Computed values

c-BN, boron interstitial, charge 0, spin 1/2, about C2v symmetry, nucleus: B with 4 N at 1.54 to 1.58 Å, 2.43 Å from the atom with the most spin, mean of 2 alike by HSE06 (remark: in a test radical the isotropic part was over 25% off the all-electron value) -> isotropic ¹¹B hyperfine coupling a 3.50 MHz, axial ¹¹B hyperfine coupling b (A∥ = a + 2b) 1.07 MHz
alpha-quartz SiO2 in P3221, B on Si's site next to Mg on Si's site, charge -2, spin 1/2, about C1 symmetry, nucleus: B with 4 O at 1.44 to 1.47 Å, part of the defect, 1.47 Å from the atom with the most spin by DD-PBE0 on HSE06 geometries -> isotropic ¹¹B hyperfine coupling a -22.5 MHz, axial ¹¹B hyperfine coupling b (A∥ = a + 2b) 4.23 MHz, quadrupole coupling eQVzz/h of ¹¹B -0.33 MHz, net spin on the atom (in its Voronoi cell) -0.012 electrons